With rev-vdW-DF2, we obtain for Mo(PF3)6 adsorbed on (112)-oriented, Si-terminated tetragonal MoSi2 after prior adsorption of 3.6 I atoms/nm² (1.65 nm² cell) (remark: this method missed its lab check on clean surfaces) an adsorption energy, with more negative values meaning stronger binding of -0.62 eV and a ΔE_ads relative to the clean surface (positive = weaker adsorption) of -0.10 eV.
Calculations on Y- and H-doped o-ZrO2 (Pca2₁), Y on 3.12% of cation sites and H on 1.56% of anion sites (stress-free, one quasi-random Zr31YO63H cell, uniform polarization reversal through the tetragonal structure) with r²SCAN+rVV10 yield a mean anion–cation relative displacement of 0.564 Å and an anion effective charge Z_eff averaged over its displacement of -1.94 e.
Calculations on an O atom (bonded to 1 In, 1 Ga and 2 Zn; 3.51 Å from the defect) at an O vacancy (charge 0; the missing O was bonded to 1 Ga and 3 Zn; nearest metals Ga at 1.4 Å, Zn at 1.7 Å, Zn at 1.8 Å, Zn at 2.5 Å and Zn at 3.5 Å) in In-Ga-Zn oxide (amorphous, 1:3:6 metal atomic ratio) with HSE06 on r²SCAN geometries (remark: such values missed their lab check; a learned potential made the glass) yield a C_Q (e²qQ/h) of ¹⁷O of 3.68 MHz.
With DFT-HSE06, we obtain for an intact Si–O bond near the interface of amorphous SiO2 on a β-Ga2O3(-201) substrate (1.7 Å into the amorphous SiO2 from interface 1, total charge 0, reaction: Si-O + HF → Si-F + H-O) (remark: one path at one site in one model; the bonds that change differ from those named; an end point may not be fully relaxed; the top is that of the reactants' approach, before the bond breaks; not checked against measurements) an ETS relative to neutral site + HF(g) of 0.99 eV.